Ga4 In1 N2 P2 Sb1 (space group No. 8), at 7.5 GPa by GGA-PBEsol => atomic volume 17.1 Å3/atom
V5S2 (space group I4/mmm) by vdW-DF3-opt1 => near-Fermi-level density of states (DOS, window half-width ≈ 0.2 eV) 0.815 states/eV per atom